Simulation summary

compound  space group  case  experiment  functional  remark  result
rhombohedral InAlPAs  R3m  neutral arsenic self-interstitial (As$_{i}$), 28-atom cell, from the pure elements  -  DFT (PBE)  doubtful: it includes the strain energy of another functional's geometry  energy of formation 3.2 eV
monoclinic AgAl$_{3}$  C2/m  (100) face, 14.3 Å film  -  PBE+D3(BJ)  -  WF 4.1 eV
BiSbSeTe$_{2}$  -  atomically thin sheet  -  revTPSS  doubtful: it includes the strain energy of another functional's geometry  E$_{f}$ -0.2 eV/atom
Hf2ZrTiCu4Si8  I4mm  -  -  r2SCAN meta-GGA  doubtful  electronic DOS in a window of about ±0.4 eV centered on the Fermi energy 0.346 states/eV per atom
orthorhombic ordered Ge$_{0.5}$Si$_{0.5}$O$_{2}$  Pmn2$_{1}$  (100) face, 5.6 Å film  -  DFT (PBEsol)  -  average nearest-neighbor distance 1.725 angstrom; geometric slab thickness excluding atomic radii 5.939 angstrom; separation of the closest pair of atoms 1.680 angstrom
orthorhombic Ta$_{2}$O$_{5}$  Cmmm  (010) face, 6.6 Å film  -  DFT (PBE)  -  E$_{vac}$ − E$_{VBM}$ 5.6 eV
hexagonal VSe  P6$_{3}$/mmc  -  -  DFT (PBE)  not the ground state  net spin moment 1.2 μB per atom
Cd5HgS3Te2Se  Pm  -  -  revPBE+D3(BJ)  -  directional harmonic mean hole mass ⟨1/m$_{h}$*⟩⁻¹ 0.174 m₀; enthalpy of mixing ΔH$_{mix}$ from the Pm end members Cd$_{5}$HgS$_{3}$Te$_{3}$ and Cd$_{5}$HgS$_{3}$Se$_{3}$ 1.721 meV/atom
enargite-type Cu$_{3}$PS$_{4}$  -  neutral copper-on-sulfur antisite (Cu$_{S}$) (site 1 of 3), 32-atom cell, from the pure elements  -  TPSS  doubtful: it includes the strain energy of another functional's geometry  energy of formation 3.0 eV
cubic B$_{4}$P$_{3}$N  P$\bar{4}$3m  -  -  SCAN  -  E$_{f}$ -0.4 eV/atom
orthorhombic LaSbO$_{4}$  Pbcn  (010) face, 12.9 Å film  -  r2SCAN+D3(BJ)  -  electron affinity χ 2.0 eV
trigonal ordered Si$_{0.5}$Ge$_{0.25}$Sn$_{0.25}$  P3m1  (11$\bar{2}$0) face, 6.1 Å film, hydrogen-capped  -  DFT (PBEsol)  -  E$_{vac}$ − E$_{VBM}$ 5.1 eV
hexagonal InS  P6$_{3}$/mmc  atomically thin sheet, 4 layers  bulk InS (β, orthorhombic): smallest direct gap 2.58 eV  HSE06 hybrid DFT  -  calculated direct gap E$_{g}$,dir 1.954 eV
monoclinic Sn$_{3}$S$_{2}$Se$_{4}$  Cm  -  -  PET-OMat-S+D3(BJ) (machine-learned potential)  -  volume 25 A^3/atom
Hf2ZrTiN4  R3m  neutral Ti-on-Hf antisite (site 2 of 2), 32-atom cell  -  DFT (PBEsol)  -  average nearest-neighbor outward relaxation at the defect site -0.020 angstrom; largest displacement magnitude among host-lattice atoms 0.028 angstrom
monoclinic MnFeB$_{8}$  P2/m  -  -  DFT (PBE)  -  net spin moment 0.0 μB per atom
orthorhombic WC  Immm  chlorine substitutional on carbon (Cl$_{C}$), under -1.5% of biaxial strain in the (110) plane, 1 in 16  -  DFT (PBEsol)  -  electronic DOS in a window of about ±0.4 eV centered on the Fermi energy 0.511 states/eV per atom
orthorhombic SbTe$_{2}$I  Pmma  (001) face, 11.3 Å film  -  r2SCAN meta-GGA  -  electronic DOS in a window of about ±0.2 eV centered on the Fermi energy 0.174 states/eV per atom
ε-GaTe  -  atomically thin sheet, 1 layer  -  vdW-DF2  -  electron affinity χ 3.9 eV
monoclinic HfZr$_{2}$Se$_{6}$  C2/m  atomically thin sheet, 2 layers  -  DFT (PBEsol)  -  E$_{vac}$ − E$_{VBM}$ 5.5 eV
hexagonal ordered W$_{0.5}$Mo$_{0.5}$Te$_{2}$  P$\bar{6}$m2  antimony substitutional on tellurium (Sb$_{Te}$) (next to 3 W), 1 in 16  -  r2SCAN+rVV10  -  calculated widest DOS gap near the Fermi level E$_{F}$ 0.454 eV; calculated highest occupied to lowest unoccupied eigenvalue gap 0.000 eV
rhombohedral BiSbTe$_{3}$  R3m  atomically thin sheet, 2 layers  -  PBE+D3(BJ)  -  average nearest-neighbor distance 3.051 angstrom; geometric thickness (center to center of the outermost atoms) 17.53 angstrom; mean layer spacing 10.07 angstrom
hexagonal TiAs  P6$_{3}$/mmc  (11$\bar{2}$0) face, 9.1 Å film  -  SevenNet-0 (machine-learned potential)  -  surface energy per unit area 1.2 J/m^2
AlIn2Ga2P5  I-4m2  -  -  PET-OMAD-S (machine-learned potential)  -  elastic stiffness c44 47.49 GPa; highest Γ-point phonon frequency of the simulation cell 429.0 cm^-1; enthalpy of mixing ΔH$_{mix}$ from the I$\bar{4}$m2 end members In$_{3}$Ga$_{2}$P$_{5}$ and Al$_{3}$Ga$_{2}$P$_{5}$ 6.009 meV/atom
monoclinic Ge$_{2}$Sb$_{2}$Se$_{2}$S$_{3}$  Cm  -  -  DFT-LDA  doubtful: the cell and its end members may not have kept one structure  enthalpy of mixing ΔH$_{mix}$ from the Cm end members Ge$_{2}$Sb$_{2}$Se$_{5}$ and Ge$_{2}$Sb$_{2}$S$_{5}$ 4.960 meV/atom
tetragonal ordered Zr$_{0.25}$Ti$_{0.75}$N  P4/mmm  (110) face, 8.6 Å film  -  DFT (PBEsol)  -  average nearest-neighbor distance 2.036 angstrom; geometric slab thickness excluding atomic radii 6.749 angstrom; separation of the closest pair of atoms 1.927 angstrom
monoclinic Hg$_{3}$ZnSeSTe$_{2}$  Cm  -  -  PET-OMAD-S (machine-learned potential)  -  transverse elastic wave velocity in the polycrystal 1.414 km s⁻¹; Debye temperature from elastic constants 154.5 K
trigonal Li$_{2}$SnF$_{6}$  P$\bar{3}$1m  (10$\bar{1}$0) face, 17.5 Å film  -  r2SCAN meta-GGA  -  surface energy per unit area 0.4 J/m^2
Ga2AlPSb2  P3m1  -  -  DFT (PBEsol)  -  E$_{f}$ -0.1 eV/atom
orthorhombic Mg$_{2}$Cd$_{2}$SeTe$_{3}$  Pmmm  neutral selenium-on-tellurium antisite (Se$_{Te}$) (next to 2 Cd and 4 Mg), 32-atom cell, from the pure elements  -  DFT (PBEsol)  -  energy of formation -0.4 eV
Al4AsSb2P  Pm  -  -  vdW-DF  -  calculated widest DOS gap near the Fermi level E$_{F}$ 0.627 eV; calculated highest occupied to lowest unoccupied eigenvalue gap 0.627 eV
CsAgBr2  P21/m  Te substituting for Br (4-fold site), 1 in 16  -  LAK  -  total magnetic moment per cell 1 μB; largest local magnetic moment (spin contribution) 0.282 μB